Calculated properties

diamond cubic silicon in Fd3̄m, cubic, complex of the chromium interstitial and a substitutional boron dopant, charge 0, C3v symmetry; r2SCAN (remark: further local modes may be missing); smallest bond length r(B–Si) at the defect centre (64-site cell, one-point Brillouin-zone sampling): 2.067 Å; total spin magnetic moment: 5 μ_B